Simulation summary

[DFT (PBEsol)] WMg3O6 (R3): electron band mass = 2.07 mₑ
[SCAN] Ga2BaSe4 (Cccm), +1.5% isotropic strain within the (010) plane: electron band mass = 0.40 mₑ
[DFT-LDA] Al3Ga5Te3Se5 (P3m1): electron band mass = 0.39 mₑ
[AK13] C30H18 (C2/c), at 8 gigapascals: electron band mass = 0.96 mₑ
[DFT (r2SCAN)] VSc2PO8 (Amm2): electron band mass = 1.97 mₑ
[DFT (PBEsol)] Zn3MgSe2Te2 (Cmm2): electron band mass = 0.11 mₑ
[SCC-DFTB+LJ (tight binding)] C8H6S2 (P21/c), +1.5% uniaxial strain along [001], other dimensions held: electron band mass = 7.73 mₑ
[hybrid DFT (HSE06)] Cu3PSSe3 (Cm) (remark: doubtful): electron band mass = 0.43 mₑ
[rVV10] C8H26Al2N4 (P-1), -1% isotropic strain within the (001) plane: electron band mass = 1.12 mₑ
[DFT-LDA] Ca2AuO2Cl (R-3m), +1% biaxial strain in the (0001) plane: electron band mass = 0.50 mₑ
[PBEsol+D3(BJ)] Cd2BeMgTe4 (P3m1): electron band mass = 0.11 mₑ
[DFT (PBEsol)] beryllium nitride (P63/mmc): electron band mass = 0.34 mₑ
[DFT (r2SCAN)] Al2MgGeO6 (R3), constrained to the MgAl2SnO6 lattice: electron band mass = 0.38 mₑ
[WC] BiLuSr2O6 (C2/m) (remark: doubtful): electron band mass = 0.47 mₑ
[vdW-DF-cx] Sr2TeSe2 (I4/mmm), at 2 gigapascals: electron band mass = 0.27 mₑ
[DFT (PBEsol)] TaGaSrO5 (C2/c), +1.5% [010] uniaxial strain, lateral dimensions fixed: electron band mass = 0.63 mₑ
[rVV10] C10H5ClO3 (P-1), at 4 gigapascals: electron band mass = 3.06 mₑ
[OFR2] C3H3BrO2 (Cmc21), at 3 GPa (remark: doubtful): electron band mass = 3.00 mₑ
[DFT (PBEsol)] AuAlSiSe4 (I-4): electron band mass = 0.16 mₑ
[rSCAN] CaMgLa2O5 (Immm) (remark: doubtful): electron band mass = 1.19 mₑ
[DFT (PBEsol)] Cu2GaAlO4 (P-3m1): electron band mass = 0.54 mₑ
[r2SCAN+D3(BJ)] C4H4N8 (P21/c): electron band mass = 1.65 mₑ
[GLLB-SC] SrTe3 (P-421m): electron band mass = 0.41 mₑ
[LAK] CoRh3As4P4 (P1): electron band mass = 1.03 mₑ